V_N–H pair near the Si₃N₄/GaN heterointerface on the polar faces, at a depth of 1.4 Å in GaN, measured from interface 1 between its Ga face (0001) and Si₃N₄ by DFT-r2SCAN (remark: one site in one model; the passivant doesn't stay bonded at the defect; its depth differs with its charge; not checked against measurements) => binding energy of H relative to a free H atom (positive if bound), charge state +2 before and after binding 4.07 eV, hydrogen binding energy referenced to the free atom (Fermi energy at the GaN valence-band maximum, positive if favourable) 3.93 eV, energy gain on capture of a neutral H atom from vacuum (Fermi level at the centre of the GaN gap, positive if exothermic) 2.75 eV
initially bare Si(111), with adatoms and rest atoms (2×2), after adsorbing 3.9 HBr per nm², removal of one surface atom as SiHBr(g), 1.53 nm² cell by RPBE//r2SCAN+rVV10 (remark: not checked against measurements; a rebuilt layer, which a real surface needn't reach; an upper bound) => removal energy of the most easily removed site found, with surface species providing any ligands 3.39 eV
InGaZnO4 (P2/m), Ga on Zn's site next to Li on Zn's site, Ga and Zn ordered in rows, charge +1, spin 1/2, about C1 symmetry, nucleus: Ga with 5 O at 1.87 to 2.15 Å, part of the defect, 4.14 Å from the atom with the most spin by r2SCAN on HSE06 geometries (remark: the isotropic part lacks core polarization; in a test radical the isotropic part was over 25% off the all-electron value) => A_iso(⁶⁹Ga) -3.52 MHz, b(⁶⁹Ga) (axial hf term, A∥ = a + 2b) 0.21 MHz
ZrC (Fm-3m), interstitial Ni by RPBE on r2SCAN geometries (remark: not checked against measurements) => Ni defect formation energy (reference: elemental bulk Ni) 4.34 eV
the gas-phase dissociation CoCp(CO)(thf) → CoCp(CO) + THF, thf: tetrahydrofuran by r2SCAN-D4//ωB97X-D3(BJ) (remark: not checked against measurements; the double hybrid and the other functionals disagree; a ground state's spin is unsure) => bond cleavage energy at 0 K 0.47 eV
interstitial hydrogen near the interface between HfO₂ and Si(001), 0.8 Å into the amorphous HfO2 from interface 2, the lower (001) face of Si against HfO2, bonded to 1 O at charge +1, bonded to 2 Hf at charge -1 by HISS (remark: one site in one model; its rebonding leaves an atom further out short of a bond; its depth differs with its charge; the same calculation in HSE06 missed its lab check) => U_eff = E(q+1) + E(q−1) − 2E(q) at q = 0 -2.53 eV
bulk GaN (P63mc) in which bismuth occupies 2.78% of the nitrogen positions (impurity density 1.2×10²¹ cm⁻³), neutral dopants in a periodic supercell, undoped r2SCAN lattice parameters, without SOC by LAK on r2SCAN geometries (remark: not checked against measurements) => cell volume times rms matrix element of the dopant potential between conduction states separated by 0.61 Å⁻¹ and lying 1.21 eV from the band edge 74 eV Å³
wurtzite aluminium nitride, substitutional carbon impurity at the aluminum site, spin-polarized, total moment 0 μB at charge state -1 and 1 μB at charge state -2, not the lowest-energy structure but a metastable one at charge state -1 by DFT-HSE06 (remark: it has rearranged away from the named sites; one charge is never the lowest (negative U)) => (-/2-) CTL above the VBM 5.12 eV, (-/2-) CTL below the CBM 0.47 eV